* TaPt2 (Immm): PET-MAD-S 1.6 (machine-learned potential) Voigt–Reuss–Hill shear modulus 104.8 GPa, VRH Young's modulus 271.1 GPa, Voigt-Reuss-Hill Poisson ratio ν_VRH 0.294, aggregate compressional wave velocity VP 4.239 km s⁻¹, transverse acoustic velocity vT in polycrystalline form 2.290 km s⁻¹, θD from elastic constants 303.1 K
* AgHg2AlSe4 (I-42m): PET-OMAD-S (machine-learned potential) Voigt–Reuss–Hill shear modulus 15.95 GPa, VRH Young's modulus 43.56 GPa, elastic stiffness coefficient c11 68.10 GPa, elastic stiffness coefficient c12 48.74 GPa, elastic stiffness coefficient c13 47.65 GPa, elastic stiffness coefficient c33 63.33 GPa
* Cs2AuCl (R3m): PET-MAD-S 1.6 (machine-learned potential) Voigt–Reuss–Hill shear modulus 4.66 GPa, VRH Young's modulus 12.33 GPa, elastic stiffness coefficient c11 14.53 GPa, elastic stiffness coefficient c12 8.56 GPa, elastic stiffness coefficient c13 10.03 GPa, elastic stiffness coefficient c33 21.28 GPa
* Ba3Mg3SbAs2H3 (R3): PET-MAD-S 1.6 (machine-learned potential) Voigt–Reuss–Hill shear modulus 24.79 GPa, VRH Young's modulus 60.76 GPa, highest zone-center phonon frequency of the computed cell 1074 cm-1, energy relative to the composition-weighted average of BaMgAsH and BaMgSbH in their P3m1 forms 2.554 meV/atom, Voigt-Reuss-Hill Poisson ratio ν_VRH 0.225, aggregate compressional wave velocity VP 3.974 km s⁻¹
* CaZnAsCl (R-3m): PET-OMAD-S+D3(BJ) (machine-learned potential) Voigt–Reuss–Hill shear modulus 25.31 GPa, VRH Young's modulus 63.36 GPa, elastic stiffness coefficient c11 103.4 GPa, elastic stiffness coefficient c12 36.67 GPa, elastic stiffness coefficient c13 24.28 GPa, elastic stiffness coefficient c33 44.31 GPa
* W6PbGe2P3 (Cmm2): PET-OMAD-S (machine-learned potential) Voigt–Reuss–Hill shear modulus 108.5 GPa, VRH Young's modulus 264.7 GPa, highest zone-center phonon frequency of the computed cell 391.5 cm-1, energy relative to the composition-weighted average of W2GeP and W2PbP in their P4mm forms 85.70 meV/atom, Voigt-Reuss-Hill Poisson ratio ν_VRH 0.220, aggregate compressional wave velocity VP 4.704 km s⁻¹
* Cu3Al3SiSe8 (P-4): PET-OMAD-S (machine-learned potential) Voigt–Reuss–Hill shear modulus 26.59 GPa, VRH Young's modulus 69.16 GPa, elastic stiffness coefficient c11 79.91 GPa, elastic stiffness coefficient c12 42.08 GPa, elastic stiffness coefficient c13 49.34 GPa, elastic stiffness coefficient c33 79.88 GPa
* IrPtAl2 (Cmmm): MACE-MPA-0 (machine-learned potential) Voigt–Reuss–Hill shear modulus 81.84 GPa, VRH Young's modulus 221.2 GPa, Voigt-Reuss-Hill Poisson ratio ν_VRH 0.351, aggregate compressional wave velocity VP 5.264 km s⁻¹, transverse acoustic velocity vT in polycrystalline form 2.521 km s⁻¹, θD from elastic constants 348.3 K